Simulation summary

Calculations on CH3 adsorbed on Mo(110) precovered with 10.7 O per nm² (1.12 nm² cell) with rev-vdW-DF2 (remark: this method missed its lab check on clean surfaces; the layer has a lower arrangement that the search missed) yield a chemisorption or physisorption energy (negative if bound) of -2.38 eV.
With r2SCAN on HSE06 geometries, we obtain for the (Si_{Ga} + Fe_{Ga}) complex in wurtzite GaN (charge +1, spin 5/2, about C1 symmetry, nucleus: Ga with 4 N at 1.93 to 2.01 Å, 3.15 Å from the atom with the most spin) (remark: the isotropic part lacks core polarization; in a test radical the isotropic part was over 25% off the all-electron value) a ⁶⁹Ga isotropic hyperfine coupling of 8.32 MHz and a b(⁶⁹Ga) (axial hf term, A∥ = a + 2b) of 1.04 MHz.